Simulation summary

Compound & Symmetry & System & Method & Frequency below which phonons contribute 50% of κ$_{L}$ [cm^-1] & Frequency below which phonons contribute 90% of κ$_{L}$ [cm^-1] \\
\hline
Sc$_{2}$SeO$_{6}$ & P321, no. 150 & T = 600 K & r2SCAN & 69 & 192 \\